Computed values

When hexafluorobutadiene adsorbed on bare AlN(10-10) (coverage 1.08 per nm², reacted: split into 3 × F (on Al) and C4F3 (on Al and N), 3 C-F bonds opened) is calculated with ωB97M-V//r2SCAN+rVV10 (remark: not checked against measurements; other products may be lower), the adsorption energy of the reacted state relative to the gas-phase molecule (negative if exothermic) is -9.59 eV. We ran vdW-DF2 on MeSO3H adsorbed on bare Ru(0001) (coverage 0.99 per nm², reacted: split into CH3SO2 (on Ru) and OH (on Ru), 1 S-O bond opened) (remark: the same calculation in r2SCAN+rVV10 missed its lab check; other products may be lower) and found that its adsorption energy of the reacted state relative to the gas-phase molecule (negative if exothermic) is -2.46 eV. We ran ωB97M-V//r2SCAN+rVV10 on HNMe2 adsorbed on amorphous SiO2 with 4.1 OH per nm² (coverage 0.69 per nm², reacted: C2H8N (with H from the surface, unbound)) (remark: the same calculation in r2SCAN+rVV10 missed its lab check; one small patch, and a learned potential made the glass; the surface is metastable, as it has a lower form; other products may be lower) and found that its adsorption energy of the reacted state relative to the gas-phase molecule (negative if exothermic) is -0.94 eV. When TMA on the clean Mo(110) surface (coverage 0.89 per nm², reacted: split into AlC2H6 (on Mo) and CH3 (on Mo), 1 Al-C bond opened) is calculated with rev-vdW-DF2 (remark: the same calculation in r2SCAN+rVV10 missed its lab check; counts from the monomer, though the vapour can be largely dimers; other products may be lower), the adsorption energy of the reacted state relative to the gas-phase molecule (negative if exothermic) is -2.35 eV. When XeF2 on clean NiAl(110) (coverage 1.08 per nm², reacted: split into Xe (unbound) and 2 × F (on Al), 2 Xe-F bonds opened) is calculated with r2SCAN+rVV10 (remark: this method missed its lab check), the adsorption energy of the reacted state relative to the gas-phase molecule (negative if exothermic) is -6.42 eV. When adsorption structure of HF on bare, non-hydroxylated β-Si3N4(0001) (coverage 0.67 per nm², reacted: split into F (on Si) and H (on N), 1 F-H bond opened) is calculated with HSE06-D3//r2SCAN+rVV10 (remark: not checked against measurements; the surface is metastable, as it has a lower form), the adsorption energy of the reacted state relative to the gas-phase molecule (negative if exothermic) is -4.15 eV. We ran r2SCAN+rVV10 on HF adsorbed on an amorphous HfO2 surface carrying 6.7 F per nm² (coverage 0.84 per nm², reacted: split into F (on Hf) and H (on O), 1 F-H bond opened) (remark: not checked against measurements; one small patch, and a learned potential made the glass; the surface is metastable, as it has a lower form; other products may be lower) and found that its adsorption energy of the reacted state relative to the gas-phase molecule (negative if exothermic) is -1.53 eV. We ran r2SCAN+rVV10 on SiH2Cl2 on bare hex-La2O3(0001) (coverage 0.83 per nm², reacted: split into SiH2Cl (on La and O) and Cl (on La), 1 Si-Cl bond opened) (remark: not checked against measurements; other products may be lower) and found that its adsorption energy of the reacted state relative to the gas-phase molecule (negative if exothermic) is -2.38 eV. We ran rev-vdW-DF2 on clean Si-Co-Si trilayer-terminated CoSi2(111) with adsorbed Br2 (coverage 0.91 per nm², reacted: split into 2 × Br (on Co and Si), 1 Br-Br bond opened) (remark: not checked against measurements) and found that its adsorption energy of the reacted state relative to the gas-phase molecule (negative if exothermic) is -3.33 eV. We ran RPBE-D3//r2SCAN+rVV10 on acetone adsorbed on Si(100)-(2×1), with one OH and one H on each dimer, and every OH on the same side of the row (coverage 0.85 per nm², reacted: C3H7O (with H from the surface, on Si)) (remark: not checked against measurements; other products may be lower) and found that its adsorption energy of the reacted state relative to the gas-phase molecule (negative if exothermic) is -1.37 eV. When SiCl4 on GaN(0001) terminated by a 3:1 mix of OH and H2O on the top Ga atoms (coverage 0.95 per nm², reacted: split into SiOCl3 (with O from the surface, unbound) and Cl (on Ga), 1 Si-Cl bond opened) is calculated with HSE06-D3//r2SCAN+rVV10 (remark: not checked against measurements; the slab has an unscreened polarization field; the surface is metastable, as it has a lower form; other products may be lower), the adsorption energy of the reacted state relative to the gas-phase molecule (negative if exothermic) is -1.82 eV. We ran HSE06-D3//r2SCAN+rVV10 on acetic acid adsorbed on hydroxylated monoclinic ZrO2(-111), with 4.5 bridging OH per nm² (coverage 0.75 per nm², reacted: split into C2H3O2 (on Zr) and H (on O), 1 O-H bond opened) (remark: not checked against measurements; other products may be lower) and found that its adsorption energy of the reacted state relative to the gas-phase molecule (negative if exothermic) is -1.82 eV.